Computed values

HSE06@PBE run on GeSi3O8 [C2/m], -1% (100) biaxial strain finished: calculated band gap = 6.1 eV
HSEsol run on Pb2TiSnO6 [I4mm], +1.6% biaxial strain in the (001) plane finished: calculated band gap = 3.4 eV